Simulation summary

Compound  Space group  Method  Electron effective mass m* [mₑ]
rhombohedral perovskite cesium triiodogermanate  -  r2SCAN+rVV10  0.25
C10H18P2Sn  C2/c  r2SCAN+rVV10  0.73